r2SCAN+rVV10 predicts that a surface O atom (bonded to Si, and to Si of the adsorbate; 0.3 Å below the adsorbate-free surface's top heavy atom; one of 2 alike) beside the adsorbed product of the step O-H* + O-SiF3* → (O)2SiF2* + HF (earlier: SiF4 binds at O-H and loses F as HF) on SiO₂ (amorphous, 4.1 surface OH per nm²) (adsorbed at an areal density of 0.69/nm²) (remark: one small patch, and a learned potential made the glass; the surface is metastable, as it has a lower form; the product may have lower forms) has a bond length d(O-Si) of 1.63 Å and an O–Si bond length to the adsorbate of 1.61 Å.
r2SCAN meta-GGA predicts that O on C's site next to O on C's site in 4H-SiC in P63mc (4H polytype, charge -1, C1 symmetry) has a shortest O–Si bond length at the defect of 1.671 Å, a mean bond length d_O–Si over 2 bonds of the defect O whose shortest bond to Si is the longer of the two of 1.770 Å and a net integrated spin magnetization of 1 Bohr magnetons.